Simulation summary

* bcc Sn [Im$\bar{3}$m]: GFN1-xTB (tight binding) E − E$_β$-Sn -482.1 meV/atom